With r2SCAN meta-GGA, we obtain for RbK2CdF5 in Immm a mean electron effective mass of 0.56 electron masses. With r2SCAN meta-GGA, we obtain for YbCrSb3 in Pbcm a states at Fermi level with spin-orbit coupling of 0.96 per eV per atom. Calculations on K2TeCl5 in #63 with r2SCAN+rVV10 yield a reflectance (450 nm) of 10 %, a reflectance (550 nm) of 34 %, a reflectance (633 nm) of 36 % and a reflectance (650 nm) of 37 %. With r2SCAN+rVV10, we obtain for Cs2Au2Se3 in C2/c an elastic constant (C44) of 5.0 GPa, an elastic constant (C55) of 6.6 GPa, an elastic constant (C66) of 7.2 GPa, an elastic constant (C15) of -0.7 GPa, an elastic constant (C25) of 6.3 GPa and an elastic constant (C35) of 3.1 GPa. Calculations on Ca2Pd5Si3 in Ibam with r2SCAN meta-GGA yield an electrons per atom (filled shells, Pd 4d) of 9.4, a band centre from the Fermi level (filled shells, Pd 4d) of -3.74 eV, an electrons per atom (filled shells, Si 3p) of 3.0 and a band centre from the Fermi level (filled shells, Si 3p) of -3.56 eV. Calculations on CoMn3 in #123 with r2SCAN meta-GGA yield a net magnetic moment of 1.18 μB per atom. With r2SCAN+rVV10, we obtain for U3HfSb5 in P63/mcm a states at the Fermi level of 0.59 per eV per atom. Calculations on TiCu3Te4 in #215 with r2SCAN+rVV10 yield a mean Bader charge (Cu) of 0.12 e, a mean Bader charge (Ti) of 1.46 e and a mean Bader charge (Te) of -0.46 e. Calculations on C6H3ONCl4 in #2 with r2SCAN+rVV10 yield an electrons per atom (filled shells, C 2p) of 2.4, a band centre from the valence band top (filled shells, C 2p) of -5.43 eV, an electrons per atom (filled shells, H 1s) of 0.6, a band centre from the valence band top (filled shells, H 1s) of -7.15 eV, an electrons per atom (filled shells, O 2p) of 4.5 and a band centre from the valence band top (filled shells, O 2p) of -4.06 eV. With HSE06 hybrid DFT, we obtain for RaMn2O9P2 in #5 a calculated band gap of 3.37 eV. With r2SCAN+rVV10, we obtain for BeCdTe2 in #8 a mean Bader basin volume (Cd) of 23.5 Å³, a mean Bader basin volume (Be) of 3.2 Å³ and a mean Bader basin volume (Te) of 42.4 Å³. With r2SCAN+rVV10, we obtain for Pa2LiBr11 in #72 an electrons per atom (filled shells, Pa 6d) of 2.6, an electrons per atom (filled shells, Pa 5f) of 1.6, a band centre from the valence band top (filled shells, Pa 5f) of -1.16 eV, an electrons per atom (filled shells, Br 4p) of 5.2 and a band centre from the valence band top (filled shells, Br 4p) of -1.50 eV. Calculations on Ir4RuCo in #36 with r2SCAN meta-GGA yield a states at the Fermi level of 0.86 per eV per atom. With r2SCAN meta-GGA, we obtain for TbS2 in P21/c an elastic constant (C46) of 2.4 GPa. With r2SCAN+U+rVV10, we obtain for Cu4Sr3RbCl12 in #155 a volume of 30.9 Å³ per atom. Calculations on InAg4Sc2 in #166 with r2SCAN meta-GGA yield a states at the Fermi level per eV per atom of its element (Sc 3d) of 0.92, a states at the Fermi level per eV per atom of its element (Ag 4d) of 0.039, a states at the Fermi level per eV per atom of its element (In 5s) of 0.017 and a states at the Fermi level per eV per atom of its element (In 5p) of 0.30. Calculations on SnFe2CsBr8 in #1 with r2SCAN+U+rVV10 yield a net magnetic moment of 0.00 μB per atom. With r2SCAN meta-GGA, we obtain for Co6MoTa in #25 a plasma frequency of 2.57 eV, a rms Fermi velocity of 2.46 ×10⁵ m/s, a resistivity times mean free path of 19.8 ×10⁻¹⁶ Ω m², a lowest plasma frequency of 1.79 eV, a highest plasma frequency of 3.33 eV and a resistivity times mean free path along best axis of 12.1 ×10⁻¹⁶ Ω m². With r2SCAN meta-GGA, we obtain for Pd8AlSb2 in C2/m a states at Fermi level with spin-orbit coupling of 0.35 per eV per atom. Calculations on Tl2Ag2USe4 in C2/m with r2SCAN+rVV10 yield a nearest neighbours (Ag–Se) of 2.64 Å, a nearest neighbours (U–Se) of 2.84 Å and a nearest neighbours (Tl–Se) of 3.14 Å. With HSE06 hybrid DFT, we obtain for Rb3Nb6SBr17 in C2/c a calculated band gap of 0.83 eV. Calculations on Ni2CuAgF8 in #65 with r2SCAN+U yield an electrons per atom (filled shells, F 2p) of 5.7 and a band centre from the valence band top (filled shells, F 2p) of -3.83 eV. With r2SCAN meta-GGA, we obtain for PbPuB2O6 in #148 a nearest neighbours (B–O) of 1.38 Å, a nearest neighbours (Pu–O) of 2.25 Å and a nearest neighbours (Pb–O) of 2.58 Å. With r2SCAN meta-GGA, we obtain for Sn6GaBa2 in #225 a bulk modulus of 30 GPa. With r2SCAN meta-GGA, we obtain for LaPt3Sn in I4mm a states at the Fermi level of 0.47 per eV per atom. With r2SCAN meta-GGA, we obtain for LaNi3Ga in Imma a states at the Fermi level of 0.53 per eV per atom. With r2SCAN meta-GGA, we obtain for Ga4Ir4Sr3 in #217 a bulk modulus of 109 GPa. Calculations on Ru4ZrSi2 in #62 with HSE06 hybrid DFT yield a calculated least direct gap of 0.06 eV and a calculated band gap with spin-orbit coupling of 0.00 eV. With r2SCAN + spin-orbit coupling, we obtain for C9H12LiNO3 in #2 a valence spin splitting of 0.00 meV, a valence spin splitting coefficient α of 0.00 eV Å, a conduction spin splitting of 0.00 meV and a conduction spin splitting coefficient α of 0.00 eV Å. With HSE06 hybrid DFT, we obtain for IrRb4F10 in #87 a calculated band gap of 0.00 eV. Calculations on CoCuTlCl4 in #82 with r2SCAN+U+rVV10 shifted to the HSE06 gap yield an onset of direct absorption at 1 per μm of 2.95 eV, a calculated onset above band gap of 0.05 eV, an onset of direct absorption at 10 per μm of 3.30 eV, a direct absorption at 589 nm of 0.00 per μm and an efficiency of an ideal solar cell 0.5 μm thick by direct absorption of 5.0 %. With r2SCAN meta-GGA, we obtain for GaAuNi in #12 a states at Fermi level with spin-orbit coupling of 0.33 per eV per atom.